Simulation summary

| Formula | Space group | Functional | Result |
|---|---|---|---|
| rhombohedral F6 Sr1 V1 | #166 | hybrid DFT (HSE06) | cell volume per atom 13.0 Å³/atom |
| monoclinic Na4 Ni3 Pd3 | #8 | PBEsol+SOC | total magnetic moment per atom 0.15 μB/atom |